First-principles data

cubic CsRbAgInCl6 (space group F-43m) by PET-OMat-S (machine-learned potential) → bulk modulus B0 25 GPa
trigonal CoNi2Al3 (space group P-3m1), Sn(Al) center (next to 2 Co and 6 Ni), 1-in-18 replacement by PBEsol → DOS within ~0.4 eV of EF 0.578 states/eV per atom
tetragonal LiMnAsO4 (space group I-4) by PBE → conduction-band effective mass 0.45 m0
orthorhombic SrBiO2I (space group Cmcm), (100) surface plane, 5.9-Å-thick slab by PBE (remark: doubtful: it includes the strain energy of another functional's geometry) → surface energy per unit area 0.8 J/m²